crystal & symmetry & system & method & remark & total spin magnetic moment of the cell [Bohr magnetons] & largest local magnetic moment (spin contribution) [Bohr magnetons] \\
\hline
triclinic MgS$_2$O$_7$ (magnesium pyrosulfate) & P$\bar{1}$ & gold substitutional on magnesium (site 1 of 2), 1/4 substitution & MS-B86bl & - & 1 & 0.599 \\
trigonal Co1 O6 Ru1 Sr1 & P312 & neutral interstitial fluorine atom, 27 atoms/cell & r2SCAN & doubtful & 2 & 1.088 \\
trigonal Al2 B1 Ga1 P4 & P3m1 & neutral boron vacancy, 32 atoms/cell & PBEsol & - & 0.940 & 0.172 \\
SrTa4O11 & P6322 & Sc substituting for Ta (site 1 of 2), 1 in 8 & r2SCAN+rVV10 & - & 2 & 0.152 \\